First-principles data

Task: estimate the r²SCAN+rVV10 result for tetragonal Ba5Bi2OSe [P4/mmm].
Answer: effective hole mass parallel to the ab plane 0.21 m_e and hole mass parallel to the c-axis 3.2 m_e

Q: What does DFT-r2SCAN give for triclinic Rh(SO4)F [P-1]?
A: The mh* (35° from c) is 3.0 m_e, the hole effective mass at 29° from the normal to the ac plane is 4.9 m_e and the effective mass of holes at 2° to the a-axis is 5.9 m_e.

Q: What does DFT-r2SCAN give for monoclinic SrBiCuOSe2 [P21/m]?
A: The hole eff. mass (b direction) is 0.77 m_e, the effective mass of holes at 3° to the a-axis is 3.7 m_e and the hole mass 3° off the ab-plane normal is 14 m_e.

Q: What does r²SCAN+rVV10 give for trigonal CsCaPmBr6 [P-31c]?
A: The effective hole mass parallel to the ab plane is 5.8 m_e and the hole mass parallel to the c-axis is 3.3 m_e.

Q: What does r²SCAN+rVV10 give for monoclinic C3H4N6O2 [P21/c]?
A: The mh* along a is 3.1 m_e, the hole eff. mass (b direction) is 5.4 m_e and the effective hole mass along the ab-plane normal is 44 m_e.

Task: estimate the DFT-r2SCAN result for monoclinic Tl2ScF5 [C2/c].
Answer: hole eff. mass (b direction) 1.4 m_e, mh* along a 1.7 m_e and effective hole mass along the ab-plane normal 25 m_e

Task: estimate the DFT-r2SCAN result for trigonal Tl3Bi(PO4)2 [P-3m1].
Answer: effective hole mass parallel to the ab plane 2.0 m_e and hole mass parallel to the c-axis 2.0 m_e

Task: estimate the r²SCAN+rVV10 result for MnScInTe3 [P21/m].
Answer: effective mass of holes at 4° to the a-axis 0.22 m_e, hole eff. mass (b direction) 0.29 m_e and hole mass 4° off the ab-plane normal 5.2 m_e